Computed values

Task: estimate the DFT (PBE) result for La5Sn3 (P63/mcm).
Answer: average DOS within approximately ±0.4 eV of the Fermi level 1.094 states/eV per atom

Q: What does PET-MAD-S 1.6 (machine-learned potential) give for BaPbTi2O6 (Imm2) (-1.5% biaxial strain in the (001) plane)?
A: The cell volume per atom is 13 Å3/atom.